First-principles data

* N on Si's site near the interface of pseudomorphic Si0.75Ge0.25 on Si(001), 3.7 Å into the Si from interface 1: TASK (remark: one site in one model; shallow levels aren't counted) charge state with minimum formation energy at the Si0.75Ge0.25 VBM 0.00 e, q(EF = E_CBM), Si0.75Ge0.25 -1 e
* gas-phase ion-pair formation e⁻ + Cu(acac)(CO) → Cu(CO)⁺ + acac⁻ + e⁻, acac: acetylacetonato: B2GP-PLYP-D3(BJ)//ωB97X-D3(BJ) (remark: not checked against measurements) 0 K thermochemical threshold energy 8.56 eV
* amorphous 10:1:1 indium-gallium-zinc oxide, hydroxyl's O at interstitial H (charge +1): LAK with a full core hole on r²SCAN geometries (remark: such values missed their lab check; a learned potential made the glass; some sites aren't minima in HSE06; some sites include a lasting rearrangement of the glass) shift of the onset of the O K-edge absorption (relative to the same atom without the defect, mean over the 4 sites where it's bonded to 2 In) 2.28 eV, mean change in the oxygen K-edge X-ray absorption onset energy of the same atom on introducing the defect (4 sites coordinated to 2 In and 1 Zn) 2.29 eV, shift of the onset of the O K-edge absorption (relative to the same atom without the defect, mean over the 7 sites where it's bonded to 3 In) 2.03 eV, shift of the intensity-weighted mean energy of the oxygen K-edge absorption from the same atom's defect-free value, averaged across 15 sites 0.99 eV, minimum signed shift among 15 sites of the O K-edge NEXAFS centroid from that of the same atom in the defect-free cell 0.63 eV, ΔE_centroid (O K-edge XAS, same atom with defect minus without, max over 15 sites) 1.36 eV
* the gas-phase reaction Co(acac)(C2H4)2 + NH3 → Co(NH2)(C2H4)2 + Hacac, acac: acetylacetonato: PBE0-D3(BJ) (remark: not checked against measurements; a ground state's spin is unsure) ΔH_rxn at 298 K 116.8 kJ mol⁻¹, reaction entropy at 298 K and 1 bar 45 J/(mol K)
* reaction of Sn(OH)3–OSn(OH)3 (model compound for SnO2) with HF and the H3O⁺ ion that cleaves the Sn–O linkage in water, 3 further explicit waters, etchant at 1 mol/L, its parts already together, a path on which the metal first binds the new group: r²SCAN-D4/SMD//B3LYP-D4 (remark: this method missed its lab check; includes the metal's uptake of water; the metal may hold too few waters; forms with a further bridge, which can be much lower, were left out) Gibbs free energy of association of the separated reactants into the reactant complex at 25 °C -99.0 kJ mol⁻¹, Gibbs free energy change at 25 °C from the separated reactants to transition state 1 (Sn-F bond-forming step) -80.3 kJ mol⁻¹, free energy at 25 °C of the intermediate with the bond unbroken and a new non-aqua ligand on the metal centre, relative to the isolated reactants -147.8 kJ mol⁻¹, G(TS2) − G(separated reactants) for the Sn–O bond-breaking step at 25 °C -103.2 kJ mol⁻¹, product-complex free energy at 25 °C, referenced to the free reactants -115.2 kJ mol⁻¹
* rutile TiO2 with 2 Ti replaced by Al and 1 oxygen vacancy in a supercell of 16 formula units, lowest arrangement found, (110) film at -2% biaxial strain, space group Fmm2, the ideal rutile cell's axes a ≤ b, single domain at 0 K and fixed strain: r²SCAN+rVV10 with PBEsol's Born charges and ε∞ (remark: this method missed its lab check; the rutile cell can't hold a distortion that may lower it; for one orientation of the dopants; the cell is polar, so this may be a frozen ferroelectric's response; r2SCAN+rVV10 missed a lab check of how strain shifts anatase's soft mode; undoped rutile TiO2 comes out much too soft) polarisation response to a 1 MV/cm field normal to the film, in the more polarisable sense 5.29 μC cm⁻², electrostatic energy density stored at 1 MV/cm in the dielectrically softer direction along the film normal 2.93 J/cm³
* oxygen vacancy near the a-HfO2/a-InGa3Zn2O8 interface, 1.0 Å into the amorphous HfO2 from interface 1, at a site bonded to 3 Hf: r²SCAN (remark: one site in one model; includes a wider rearrangement of the stack; a lower structure may be missing; the same calculation in HSE06 missed its lab check) effective Hubbard correlation energy U of the defect at charge +1 -0.93 eV
* β-Si3N4 (P63/m), Sb on N's site, on the N site with 3 Si neighbours at a mean 1.74 Å, net spin 1 μB at charge +1 and 0 μB at charge 0: HSE (remark: it has rearranged away from the named sites; one charge is never the lowest (negative U)) trap level Et − Ev (1+/0) 1.80 eV, trap depth Ec − Et (1+/0) 3.96 eV